Computed values

compound & symmetry & system & theory & remark & result \\
\hline
Ru2Si & Pnma & free-standing 0.44 nm thick (100) film, 10 atomic layers, both faces Ru-terminated and cut 0.18 Å above the next Si layer & DFT-r2SCAN & this method missed its lab check on elements' work functions; magnetic here, unlike the bulk, perhaps spuriously & work function 4.49 eV \\
wurtzite AlN in which Ti replaces 4.17% of the cations and C replaces 4.17% of the anions & - & stress-free, single Al$_{46}$Ti$_{2}$C$_{2}$N$_{46}$ special quasirandom structure, lowest-barrier path found without constraints for polarization reversal in 48 formula units & r²SCAN+rVV10 & - & V/N$_{cation}$ at the transition state 21.38 Å3; c/a ratio at the transition state 1.605; theoretical VBM–CBM gap (at the transition state) 3.72 eV \\
substitutional Al on the Ru site of the Σ9(221)[1$\bar{1}$0] symmetric tilt grain boundary in CsCl-type RuAl & - & 1.25 solute atoms/nm² & DFT-r2SCAN & - & smallest distance between an aluminum atom and any ruthenium atom 2.45 angstrom; closest Al-Al approach 2.53 angstrom; Bader charge q$_{B}$ of the Al impurity 1.48 e; expansion normal to the boundary relative to the clean boundary 0.06 angstrom \\
N$_{2}$O on Ru(0001) precovered with 0.25 ML O in hcp sites, (2×2) cell & - & molecular adsorption, coverage 0.99 nm⁻² & r²SCAN+rVV10 & not checked against measurements; at best metastable, as a reacted form is lower in r2SCAN+rVV10 & adsorption energy (negative if bound) -0.87 eV \\
ordered Ga$_{0.125}$Al$_{0.875}$N & Cm & Cl-on-N substitution (Cl$_{\mathrm{N}}$), ordered alloy, Wyckoff position 4b coordinated by 3 Al and 1 Ga atoms at 1.90 Å on average & DFT-HSE06 & a lower state may be missing & maximum stable charge state 2 e; lowest charge state that is stable 0.00 e \\
clean (100) surface of TiN & - & reaction TiCl4 → TiCl3* + Cl* at a full inhibitor layer of bis(dimethylamino)dimethylsilane (bound by SiMe2(NMe2)2 → SiC4H12N* + C2H6N*; 1.1 per nm²), 1.78 nm² slab cell, gas phase at 10 Pa & transition-state theory on rev-vdW-DF2//r²SCAN+rVV10 & not checked against measurements; the product can fall back, so it assumes a further step that takes 1 s; with estimated vibrations & log10 of the net turnover frequency in s⁻¹ at 150 °C, neglecting competing reactions 2.0; log10 of the net turnover frequency in s⁻¹ at 250 °C, neglecting competing reactions 1.7; log10 of the net turnover frequency in s⁻¹ at 350 °C, neglecting competing reactions 1.6 \\
amorphous phase of In-Ga-Zn-O with 1:1:2 cation stoichiometry & - & O atom (neighbours Zn at 2.00 Å (which has 5 O), Zn at 2.05 Å (4 O), In at 2.10 Å (5 O), In at 2.12 Å (5 O); H at 2.23 Å; 2.23 Å from the defect) at interstitial H (charge -1; as H on metal; nearest metals Ga at 1.6 Å, Zn at 1.9 Å, Zn at 2.3 Å, In at 3.0 Å and Zn at 3.2 Å) & HSE06 ΔSCF on r²SCAN geometries & not checked against measurements; a learned potential made the glass; usually not the lowest form at this charge; includes a lasting rearrangement of the glass; without the cell's charged background, about 0.2 eV higher per unit of positive charge & O 1s core-level shift (CLS) from the mean O binding energy in the pristine film -0.07 eV \\
the transition state of the gas-phase abstraction Ru(EtCp)(dmpd) + OH → Ru(CH3C(CH2)CHC(CH2)CH2)(EtCp) + H2O & - & doublet path; dmpd: 2,4-dimethylpentadienyl & ωB97X-D3(BJ) & - & imaginary-mode wavenumber (magnitude) 1375 1/cm; Ru–O distance for the extra bond between the two reactants 2.06 angstrom; Ru-O Mayer bond order (extra bond between the reactants) 0.51; total Hirshfeld charge of the reactant 1 fragment 0.15 e; spin density summed over the first reactant's atoms 0.95 \\
the gas-phase ion-pair formation e⁻ + SeOCl → SeO⁺ + Cl⁻ + e⁻ & - & - & PBE0-D3(BJ)//ωB97X-D3(BJ) & not checked against measurements & E$_{th}$ (thermochemical, 0 K) 9.00 eV \\
Ba-alloyed SrTiO$_{3}$ perovskite with 1 Ba on the Sr sublattice per 4 formula units & - & (111) film clamped to the lattice of SrRuO3, space group Pm, pseudocubic axes a ≤ b ≤ c & DFT (LDA) & the same calculation in PBEsol on the r2SCAN+rVV10 structure missed its lab check; for one orientation of the dopants; its symmetry isn't settled & optical relative permittivity parallel to a 6.41; optical dielectric constant along the b axis 6.36; clamped-ion dielectric constant in the c direction 6.36 \\
the first transition state in the aqueous cleavage of the Si-N bond of Si(NHSiH3)F2-NHSiH3 (a cluster model of silicon nitride) by water & - & 3 further explicit waters, in pure water, associative path; at this point: Si-O forms & B3LYP-D4/C-PCM & - & Si-N bond distance (bond to the leaving group) 1.700 angstrom; abs(ν$_{imag}$) 83 1/cm; incipient Si–O bond length 2.439 angstrom; forming bond–leaving group bond angle 81 ° \\
Zr$_{5}$Sn$_{3}$S & P6$_{3}$/mcm & r²SCAN geometry & r²SCAN + Boltzmann transport with a constant mean free path & this method missed its lab check; a component's sign depends on the scattering that is assumed; the bands' parts of the mean Hall coefficient nearly cancel, so unequal scattering could change even its sign; so anisotropic that a polycrystal's value can lie far from the mean & ordinary low-field Hall coefficient R$_{H}$ for B ∥ a at 295 K (negative for electrons) -0.376 ×10⁻¹⁰ m³/C; low-field ordinary Hall coefficient R$_{H}$ at 295 K for B ∥ c 1.67 ×10⁻¹⁰ m³/C; ordinary Hall coefficient R$_{0}$ in the weak-field limit at 295 K, averaged over directions (negative for electron-like carriers) 0.307 ×10⁻¹⁰ m³/C \\
wurtzite Ga0.75Sc0.25N with Gd on 12.5% of the cation sites & - & stress-free, one quasi-random Ga30Sc12Gd6N48 cell, uniform polarization reversal through the layered hexagonal structure & DFT (LDA) & - & P$_{s}$ along c (ΔP/2) 109.1 μC/cm² \\
gaseous SnH(OH2) & - & name: aquahydridotin & ωB97M-V//ωB97X-D3(BJ) & not checked against measurements & electron affinity (adiabatic, anion in loosely held pieces) 1.12 eV \\
180° ferroelectric domain wall lying in the (31$\bar{4}$0) plane of wurtzite BN & - & IDB*, kink density 1 per 3.5 cells, wall displacement via kink migration, ε$_{xx}$ = ε$_{yy}$ = -4% with z along the polar axis & HSE06 on r²SCAN+rVV10 geometries & not checked against measurements; small changes of the gap are unreliable & theoretical VBM–CBM gap (of a single domain, on the supercell's k-mesh) 6.20 eV; theoretical VBM–CBM gap (with the walls, on the supercell's k-mesh) 6.18 eV; VBM energy measured from the VBM of a single domain -0.02 eV; E$_{c}$ − E$_{c}$(single domain) -0.04 eV \\
freestanding (001)-oriented HfO$_{2}$ thin film 6 cation layers thick, cut from the ferroelectric orthorhombic Pca2_1 phase & - & polar axis c, 1×2 cell, with 2 × (OH⁻ added on the positive face and H⁺ added on the negative face), doped with 1 Zr for Hf per 52 Å² cell, dopants in the middle layers & one-shot HSE06 on r²SCAN+rVV10 orbitals and geometries & not checked against measurements; sensitive to the arrangement of H; the k-mesh can miss a band edge & surface ionization energy at the positive end of the polarization 7.67 eV; ionization potential of the negatively polarized surface 6.58 eV; electron affinity E$_{vac}$ − E$_{C}$ on the side with positive bound polarization charge 2.41 eV; EA (negative polar face) 1.32 eV; theoretical VBM–CBM gap (counting any surface states) 5.27 eV \\
wurtzite GaN with Zn on 16.7% of the cation sites and Ta on 8.33% of the cation sites & - & stress-free, one quasi-random Ga36Zn8Ta4N48 cell, single domain & DFT-r2SCAN & not checked against measurements & elastic stiffness C$_{11}$ 317 GPa; elastic stiffness C$_{12}$ 129 GPa; elastic stiffness C$_{13}$ 101 GPa; elastic stiffness C$_{33}$ 338 GPa; elastic stiffness C$_{44}$ 83 GPa \\
dissociation of adsorbed AlI$_{2}$ into adsorbed AlI and I on the Al/Sc-terminated Al$_{3}$Sc(111) surface & - & - & RPBE//rev-vdW-DF2 & the top lies below the separated reactants or products & energy barrier for the surface reaction from the adsorbed initial state -0.06 eV \\
fluorosilicate glass (SiOF) with 7% F (modelled as Si36F8O68) & - & one He atom, at one cell's bottleneck, in a ring of 12 Si and 12 O atoms, centred 2.53 Å from the nearest atom of the undisturbed glass, closest contact He to O 2.60 Å, at the transition state & r²SCAN+rVV10 & the glass is a bond-switching model & highest harmonic vibrational wavenumber of the guest in the rigid glass 240 1/cm; harmonic vibrational frequency of the guest's 2nd highest mode with the glass atoms frozen 150 1/cm \\
the reaction CH3NH* → CH3* + NH* on Hf/N-terminated HfN(100) & - & - & optB88-vdW//rev-vdW-DF2 & the same calculation in rev-vdW-DF2 missed its lab check; the program warned about an electronic state & energy barrier for the surface reaction from the adsorbed initial state 2.06 eV \\
gallium-doped Al$_{0.67}$Sc$_{0.33}$N, hexagonal BN-like polymorph with planarity enforced, 8.33% cation-site doping & - & pinned to the wurtzite polymorph's (0001) surface mesh, biaxial in-plane strain of 0%, cation disorder from a single Al$_{28}$Sc$_{16}$Ga$_{4}$N$_{48}$ SQS & r²SCAN+rVV10 & - & effective coordination number of Al 3.5; average bond length of Al 1.859 angstrom; effective coordination number of Sc 4.3; average bond length of Sc 2.044 angstrom; effective coordination number of Ga 3.3; average bond length of Ga 1.876 angstrom \\
wurtzite AlN with Mg on 6.25% of the cation sites and Mo on 2.08% of the cation sites & - & stress-free, one quasi-random Al44Mg3MoN48 cell, single domain & DFT (LDA) & the same calculation in r2SCAN+rVV10 missed its lab check & piezoelectric strain constant d$_{33}$ 7.9 pm/V; piezoelectric strain constant d$_{31}$ -3.1 pm/V; piezoelectric strain constant d$_{15}$ -3.1 pm/V; d$_{33}$,f of a substrate-clamped film along the c axis 5.74 pm/V \\
gas-phase dissociative electron attachment e⁻ + Mo(NCMe)2 → Mo(NCMe)⁻ + MeCN & - & NCMe: acetonitrile & B2GP-PLYP-D3(BJ)//ωB97X-D3(BJ) & not checked against measurements; a ground state's spin is unsure & E$_{th}$ (thermochemical, 0 K) -0.12 eV \\
the aqueous cleavage of the Si-N bond of Si(NH2)2(OH)-NH2 (a cluster model of silicon nitride) by acid hydrolysis with H3O⁺ & - & 3 further explicit waters, etchant at 1 mol/L, associative path & DLPNO-CCSD(T)/CBS//B3LYP-D4 plus ωB97M-V/SMD solvation & this method missed its lab check & ΔG of the reactant complex vs. separated reactants (25 °C) -21.6 kJ mol⁻¹; relative Gibbs energy of TS1 (Si-O formation, 25 °C, separated reactants taken as zero) 1.5 kJ mol⁻¹; Gibbs free energy of TS2 (3 H transfers) relative to the separated reactants at 25 °C 0.7 kJ mol⁻¹; G$_{rel}$ of intermediate 2 (adduct, 25 °C, reference: reactants at infinite separation) -84.9 kJ mol⁻¹; ΔG(TS3, Si–N cleavage) vs. separated reactants at 25 °C -47.5 kJ mol⁻¹; relative Gibbs energy of the post-reaction complex (25 °C, separated reactants as zero) -130.8 kJ mol⁻¹ \\